{"compound": "Hf0.5Zr0.5O2/SiO2/Si(001)", "system": "Zr atom (bonded to 7 O at 2.04 to 2.40 Å; 2.3 Å from the defect's centre; 3.0 Å into the amorphous Hf0.5Zr0.5O2 from the SiO2/Hf0.5Zr0.5O2 interface nearest the channel's lower face) at an O vacancy (charge +2; 2.8 Å into the amorphous Hf0.5Zr0.5O2 from the SiO2/Hf0.5Zr0.5O2 interface nearest the channel's lower face) in a stack", "method": "DFT-HSE06", "remark": "one small model of the interface; atoms move off their sites; the defect has rebonded away from its first site", "net charge on Zr from ground-state IAO population analysis [e]": 1.66}